Compound  Space group  System  Functional  Remark  Result
cubic Dy2O3  -  molybdenum-on-dysprosium substitution, site 8a, first coordination shell 6 × O, average site–O distance 2.28 Å  r²SCAN  -  d_min(Mo–O), q = +1 2.08 Å; displacement of Mo from the lattice site in charge state +1 0.00 Å; d_min(Mo–O), q = 0 2.19 Å; displacement of Mo from the lattice site in charge state 0 0.00 Å; d_min(Mo–O), q = -1 2.23 Å; displacement of Mo from the lattice site in charge state -1 0.15 Å
rutile TiO2  P42/mnm  interstitial Mo  HSE  this charge state isn't settled  d_min(Mo–O), q = +6 1.75 Å; d_min(Mo–O), q = +3 1.98 Å; d_min(Mo–O), q = +2 2.00 Å; d_min(Mo–O), q = +1 2.04 Å; d_min(Mo–O), q = 0 2.01 Å
monoclinic Ga2O3  -  molybdenum-on-gallium substitution, Wyckoff position 4i, 4-fold coordinated by O, average bond length 1.85 Å  DD-RSH-CAM  -  d_min(Mo–O), q = 0 1.88 Å; displacement of Mo from the lattice site in charge state 0 0.38 Å
cubic SrTiO3  Pm-3m  interstitial Mo  r²SCAN  -  d_min(Mo–O), q = +6 1.76 Å; d_min(Mo–O), q = +5 1.85 Å; d_min(Mo–O), q = +2 2.05 Å; d_min(Mo–O), q = +1 2.09 Å
rhombohedral YOF  R-3m  interstitial Mo  DD-RSH-CAM  this charge state isn't settled  d_min(Mo–O), q = 0 2.26 Å
tetragonal BaTiO3  -  molybdenum-on-barium substitution  DD-RSH-CAM  the perfect host is probably unstable at 0 K; this charge state isn't settled  d_min(Mo–O), q = +4 1.63 Å; displacement of Mo from the lattice site in charge state +4 1.17 Å; d_min(Mo–O), q = +3 1.62 Å; displacement of Mo from the lattice site in charge state +3 1.10 Å; d_min(Mo–O), q = +2 1.95 Å; displacement of Mo from the lattice site in charge state +2 0.99 Å
YAG (Y3Al5O12)  -  molybdenum-on-aluminum substitution, site 16a, first coordination shell 6 × O, average site–O distance 1.92 Å  DD-RSH-CAM  this charge state isn't settled  d_min(Mo–O), q = +3 1.88 Å; displacement of Mo from the lattice site in charge state +3 0.00 Å; d_min(Mo–O), q = +2 1.93 Å; displacement of Mo from the lattice site in charge state +2 0.00 Å; d_min(Mo–O), q = +1 1.99 Å; displacement of Mo from the lattice site in charge state +1 0.00 Å
HfO2  Pca21  Mo on Hf's site  HSE  -  d_min(Mo–O), q = -4 2.10 Å; displacement of Mo from the lattice site in charge state -4 0.71 Å